Formula; Symmetry; System; observed; Theory; Remark; Result
Ti4SiC2Sb; P-6m2; (11-20) surface, 7.8 Å film; -; DFT (PBEsol); -; density of states within about 0.2 eV of the Fermi energy 0.518 states/eV per atom
Cu4AgPt3; Pmm2, orthorhombic; -; -; hybrid DFT (HSE06); -; density of states within about 0.4 eV of the Fermi energy 0.336 states/eV per atom
PtSn3SSe7; P1, triclinic; point defect Te_Se (site 7 of 7), site fraction 1/14; -; SG4; doubtful: it includes the strain energy of another functional's geometry; ΔE_sub 0.61 eV
NiV2O6; Amm2; -; -; hybrid DFT (HSE06); -; "calculated widest DOS gap near the Fermi level EF 3.190 eV; calculated energy gap between occupied and unoccupied states 3.190 eV; largest on-site spin moment 1.736 Bohr magnetons"
SnCsS3; P-1, triclinic; -; band gap = 2.44 eV (triclinic); hybrid DFT (HSE06); -; calculated VBM–CBM gap 2.91 eV
Al6Ga2N4Sb3As; Cm, monoclinic; -; -; DFT (PBEsol); -; density of states within about 0.4 eV of the Fermi energy 0.251 states/eV per atom
BeCu; Pm-3m; (110) surface, 20.7 Å film; -; PET-OMAD-S (machine-learned potential); -; surface energy per unit area 1.86 J/m2
Sn3Ir4La2Ge; P-4m2, tetragonal; point defect Sn_Ir^× (site 1 of 3), 30-atom simulation cell, with respect to the elemental phases; -; r2SCAN+SOC; doubtful: it includes the strain energy of another functional's geometry; defect formation energy 1.29 eV